amorphous multicomponent oxide with In, Ga and Zn cations in a mole ratio of 1:3:6, O atom (bonded to 1 In and 2 Ga; 3.32 Å from the defect) at interstitial H (charge +1; as a hydroxyl; nearest metals Ga at 2.3 Å, Zn at 2.5 Å, In at 2.6 Å, In at 2.9 Å and Ga at 2.9 Å) by LAK on r²SCAN geometries (remark: such values missed their lab check; a learned potential made the glass) → nuclear quadrupole coupling constant C_Q of ¹⁷O 4.79 MHz
InGaZnO$_4$ in the amorphous state, O atom (bonded to 1 In, 1 Ga and 1 Zn; 2.77 Å from the defect) at an O vacancy holding one H (charge +1; as H on metal; the missing O was bonded to 1 In, 1 Ga and 1 Zn; nearest metals Ga at 2.0 Å, Zn at 2.0 Å, In at 2.5 Å, Zn at 3.2 Å and In at 3.4 Å) by LAK on r²SCAN geometries (remark: such values missed their lab check; a learned potential made the glass) → nuclear quadrupole coupling constant C_Q of ¹⁷O 3.78 MHz
amorphous multicomponent oxide with In, Ga and Zn cations in a mole ratio of 4:1:1, O atom (bonded to 2 In and 1 Ga; 2.73 Å from the defect) at an O vacancy holding one H (charge -1; as H on metal; the missing O was bonded to 2 In and 1 Ga; nearest metals In at 1.7 Å, In at 1.8 Å, In at 2.1 Å, In at 3.0 Å and In at 3.6 Å) by r2SCAN (remark: such values missed their lab check; a learned potential made the glass; it may ionize in a larger cell; metals trap two of the electrons, and in HSE06 such forms are almost never as stable as charge +1) → nuclear quadrupole coupling constant C_Q of ¹⁷O -3.58 MHz, electric-field-gradient (EFG) asymmetry η 0.87
amorphous multicomponent oxide with In, Ga and Zn cations in a mole ratio of 3:2:1, O atom (bonded to 2 In and 1 Ga at 1.82 to 2.12 Å) (the higher in coupling of 2 such), pristine structure from quench run 1 by r²SCAN with semicore states (remark: such values missed their lab check; a learned potential made the glass) → nuclear quadrupole coupling constant C_Q of ¹⁷O 5.49 MHz
amorphous multicomponent oxide with In, Ga and Zn cations in a mole ratio of 5:1:3, O atom (bonded to 2 In and 2 Zn at 1.95 to 2.19 Å) (the higher in coupling of 2 such), pristine structure from quench run 2 by LAK on r²SCAN geometries (remark: such values missed their lab check; a learned potential made the glass) → nuclear quadrupole coupling constant C_Q of ¹⁷O -1.07 MHz
amorphous In-Ga-Zn oxide (In:Ga:Zn = 2:1:1), O atom (bonded to 1 In and 3 Zn; 3.56 Å from the defect) at interstitial H (charge -1; as a hydroxyl; nearest metals Zn at 2.3 Å, In at 2.6 Å, In at 2.7 Å, In at 3.0 Å and In at 3.0 Å) by HSE06 on r²SCAN geometries (remark: such values missed their lab check; a learned potential made the glass; it may ionize in a larger cell; metals trap two of the electrons, and in HSE06 such forms are almost never as stable as charge +1) → nuclear quadrupole coupling constant C_Q of ¹⁷O 3.60 MHz
amorphous multicomponent oxide with In, Ga and Zn cations in a mole ratio of 2:3:1, O atom (bonded to 1 In, 2 Ga and 1 Zn; to 2 Ga and 1 Zn without the defect; 3.12 Å from the defect) at an O vacancy (charge +2; the missing O was bonded to 2 Ga and 1 Zn; nearest metals Zn at 1.6 Å, Ga at 2.4 Å, Ga at 2.7 Å, Zn at 3.5 Å and Ga at 3.5 Å) by r2SCAN (remark: such values missed their lab check; a learned potential made the glass) → nuclear quadrupole coupling constant C_Q of ¹⁷O 3.17 MHz, electric-field-gradient (EFG) asymmetry η 0.42
amorphous In-Zn oxide (In:Zn = 1:3), O atom (bonded to 1 In and 3 Zn at 1.99 to 2.22 Å), defect-free, quenched sample 3 by r²SCAN with semicore states (remark: such values missed their lab check; a learned potential made the glass) → nuclear quadrupole coupling constant C_Q of ¹⁷O -1.66 MHz
amorphous multicomponent oxide with In, Ga and Zn cations in a mole ratio of 1:2:1, O atom (bonded to 2 In, 1 Ga and 1 Zn; 2.74 Å from the defect) at an O vacancy holding two H (charge 0; as two H on metals; the missing O was bonded to 1 Ga and 3 Zn; nearest metals Zn at 1.7 Å, Zn at 1.9 Å, Zn at 1.9 Å, Ga at 2.4 Å and In at 3.5 Å) by LAK on r²SCAN geometries (remark: such values missed their lab check; a learned potential made the glass; includes a lasting rearrangement of the glass) → nuclear quadrupole coupling constant C_Q of ¹⁷O 1.29 MHz
a-InZnO (In:Zn = 5:1), O atom (bonded to 3 In; to 4 In without the defect; 2.99 Å from the defect) at interstitial H (charge +1; as a hydroxyl; nearest metals In at 2.5 Å, In at 2.7 Å, In at 2.8 Å, In at 2.8 Å and In at 2.9 Å) by HSE06 on r²SCAN geometries (remark: such values missed their lab check; a learned potential made the glass; the sign means little, as η is near 1) → nuclear quadrupole coupling constant C_Q of ¹⁷O 2.42 MHz
In$_2$O$_3$ in the amorphous state, O atom (bonded to 3 In at 2.12 to 2.16 Å), pristine structure from quench run 3 by LAK on r²SCAN geometries (remark: such values missed their lab check; a learned potential made the glass) → nuclear quadrupole coupling constant C_Q of ¹⁷O 2.46 MHz
a-GaZnO (Ga:Zn = 1:5), O atom (bonded to 4 Zn at 1.95 to 2.03 Å), pristine structure from quench run 2 by r2SCAN (remark: such values missed their lab check; a learned potential made the glass; the sign means little, as η is near 1) → nuclear quadrupole coupling constant C_Q of ¹⁷O -2.26 MHz, electric-field-gradient (EFG) asymmetry η 0.91